First-principles data

| Compound | Space group | Case | Theory | Remark | Result |
|---|---|---|---|---|---|
| gaseous TaF5(OMe2) | - | name: (dimethyl ether)pentafluorotantalum | binary-encounter-Bethe (BEB) theory on G0W0 levels//ωB97X-D3(BJ) | not checked against measurements | total electron impact ionisation cross-section at 200 eV 15.0 Å²; total electron impact ionisation cross-section at 500 eV 9.63 Å²; total electron impact ionisation cross-section at 1000 eV 6.07 Å² |
| Cu | Fm-3m | ordered alloy with Zn on 1 of 16 Cu sites, neutral Cu15Zn cell of symmetry Im-3m, in tension along [110], other stresses relaxed | DFT (r2SCAN) | - | [001] lateral strain at a longitudinal tensile strain of 8.8% -8.6 %; [001] lateral strain at a longitudinal tensile strain of 10% -10.3 % |
| polar orthorhombic (Pca21) HfO2 with Y on 12.5% of the cation sites and compensating vacancies on 3.12% of the O sites | - | (111) film at -2% biaxial strain, one quasi-random Hf28Y4O62 cell, single domain, axis 1 the long one and 3 along the polarization as counted from fluorite | r2SCAN+rVV10 | not checked against measurements | effective piezoelectric coefficient d33,f of a clamped film along the film normal -2.13 pm/V |
| wurtzite gallium nitride | - | Be-Mg pair (Be(i)–Mg(Ga)), charge +1, Cs symmetry, local vibrational mode: the 5th highest of 8, in a phonon gap | DFT (r2SCAN) | its lab check passed, but had no case like this | harmonic wavenumber 476 cm⁻¹; harmonic vibrational frequency with one ¹⁴N atom 1.71 Å from the defect's Be replaced by ¹⁵N 469 cm⁻¹ |
| 4H-silicon carbide | P6_3mc, hexagonal | Ti-Mg pair (Ti(Si)–Mg(Si)), 4H polytype, charge 0, C1 symmetry, local vibrational mode: the highest of 4, mostly of atoms other than the defect's Mg, in a phonon gap | DFT (r2SCAN) | its lab check passed, but had no case like this; the ground state's spin is unsure | ²⁴Mg → ²⁶Mg isotope shift of the harmonic frequency (defect Mg atom substituted) -2.2 cm⁻¹; change in harmonic vibrational frequency when carbon-13 replaces one carbon-12 atom 2.05 Å from the defect's magnesium -16.0 cm⁻¹ |
| Pt2Si (diplatinum silicide) | I4/mmm, tetragonal | (110) face, Pt site 1.03 Å under the highest surface atom, stepped slab, 16.7 Å thick, 5.58 × 5.96 Å² cell | DFT (r2SCAN) | - | Bader effective charge Q -0.84 e; nearest Pt–Si separation 2.331 Å |
| rutile tin dioxide | P4_2/mnm, tetragonal | Zn on the Sn site, total magnetic moment 1 μB for q = -1 and 0 μB for q = -2 | hybrid DFT (HSE06) | the carrier changes its orbital on the way; from an extrapolated curve; such barriers missed their lab check, and real ones can be far lower | classical hole trapping barrier from configuration-coordinate potential energy curves, defect charge -2 before capture 0.00 eV |
| B4 zinc oxide | - | Zn-S pair (Zn(i)–S(O)), minimum-energy configuration at every charge state | DD-r2SCAN | not checked against measurements | relaxation volume in charge state +2 with the Fermi level at the valence band maximum 25.7 Å³; relaxation volume ΔV_rel of the +2 charge state, Fermi energy at the conduction band edge 30.6 Å³; strain derivative of the defect formation energy, dE_f/dε, for biaxial tension in the (001) plane, q = +2, E_F at the VBM -277 meV/%; dE_f/dε for uniaxial stress ∥ [100] (ε > 0 in tension, q = +2, E_F = E_VBM, min. over orientations) -80 meV/%; strain coefficient of the formation energy (tension positive) for uniaxial loading along [100] with free lateral relaxation, most positive over orientations, charge +2, Fermi level at E_V -67 meV/% |
| α-cristobalite SiO2(101) with 4.9 single silanols per nm² | - | band of the bend of OH bonded to Si (mixed with the Si-O stretch of OH bonded to Si; motion of the slab's own bonds; the higher in wavenumber of 2 such; one mode per cell) at the reacting site before the step O-MoOCl3* + NH3 → O-MoOCl2(NH2)* + HCl (earlier: MoOCl4 binds at O-H and loses Cl as HCl), 1.6 nm² cell | r2SCAN+rVV10 | not checked against measurements | IR band intensity per simulation cell (electric field along the surface normal) 3.7 km/mol |
| Zn2SnO4 (P4122) with W on 6.25% of the Sn sites (7.7×10²⁰ cm⁻³) | - | periodic array of neutral dopants, at the undoped r2SCAN lattice, no spin-orbit coupling | DFT (r2SCAN) | the same calculation in HSE06 missed its lab check; dopant states pin the Fermi level, so the carrier count is an estimate | BM shift (undoped host, RBA, same electron density n) 0.908 eV; electron effective mass from the plasma frequency (undoped host, rigid bands, same n) 0.390 m0; unscreened Drude plasma frequency of the pure host with equivalent rigid-band electron doping 1.57 eV |
| (0001)-oriented β-Si3N4 with surface concentrations of 6.0 × 10¹⁴ OH/cm² and 6.0 × 10¹⁴ NH/cm² | - | surface O atom (bonded to H and Si, and to Al of the adsorbate; donating an H bond to N; 0.1 Å below the adsorbate-free surface's top heavy atom) beside intact adsorbed AlMe3, surface coverage 0.67 nm⁻² | r2SCAN on r2SCAN+rVV10 geometries | the surface is metastable, as it has a lower form | Bader charge on O in the ground state -1.58 e; final-state partial charge on O from Bader analysis, including the charge of the core hole -0.95 e |
| aqueous reaction of HF2⁻ and NH4⁺ with Si(NHSiH3)(NH2)2-NHSiH3 (a model cluster for Si3N4) that breaks the Si–N bond | - | reactants plus 3 explicit H2O, preformed etchant complex conc. 1 M, associative mechanism | LC-ωPBE-D3(BJ)/SMD//B3LYP-D4 | this method missed its lab check | Gibbs free energy of the third intermediate (adduct) relative to the separated reactants at 25 °C -48.7 kJ/mol; free energy ΔG of the fourth reaction intermediate referenced to infinitely separated reactants (adduct, 25 °C) -17.4 kJ/mol; ΔG(TS5) vs. separated reactants (H transfer, 25 °C) -10.8 kJ/mol; free-energy difference at 25 °C (fifth intermediate, an adduct, minus separated reactants) -9.2 kJ/mol; Gibbs energy ΔG of transition state 6 (silicon–nitrogen bond cleavage) at 25 °C referenced to the reactants at infinite separation 2.2 kJ/mol; G_rel of the product complex (25 °C, reference: infinitely separated reactants) -47.8 kJ/mol |
| a Si vacancy with added H near the interface of Si3N4 on Si(001) | - | 1.2 Å into the Si from interface 1 | hybrid DFT (HSE06) | one site in one model; includes a wider rearrangement of the stack; its rebonding leaves an atom further out short of a bond; the passivant doesn't stay bonded at the defect; its depth differs with its charge; not checked against measurements | E_b(H) at constant q = 0 (vs. free H atom, E_b > 0 means bound) 2.57 eV |
| germanium-I | - | H-Bi pair (H(i)–Bi(Ge)), at the measured lattice, charge 0, C3v symmetry, local vibrational mode: the highest of 2, mainly a stretch of Ge-H | DFT (r2SCAN) | the cell may be too small | harmonic wavenumber 1818 cm⁻¹; harmonic frequency calculated in the 64-atom host supercell with one k-point 1816 cm⁻¹; harmonic wavenumber with deuterium substituted for the hydrogen atom of the defect 1292 cm⁻¹ |
| InGaZnO4 (IGZO) | P2/m, monoclinic | vacancy-Zn pair (V(O)–Zn(Ga)), Ga and Zn ordered in rows, charge 0, spin 1/2, on the O site with 2 Ga and 2 Zn at a mean 1.99 Å, about Cs symmetry, nucleus: In with 6 O at 2.15 to 2.21 Å, 3.57 Å from the atom with the most spin, mean of 2 alike | hybrid DFT (HSE06) | this charge is never the stable one | C_Q(¹¹⁵In) 142 MHz; quadrupolar asymmetry parameter η_Q 0.69; N↑ − N↓ in the atom's Voronoi cell 0.003 electrons; site-projected net spin of s character (PAW sphere) 0.002 electrons; atomic p spin population ρ_p (PAW sphere) 0.001 electrons |
| Sb on B's site beside an adatom of H in free-standing monolayer h-BN | - | - | hybrid DFT (HSE06) | depends on the cell's size; not checked against measurements | binding energy (neutral pair from neutral constituents, positive = bound) 1.82 eV |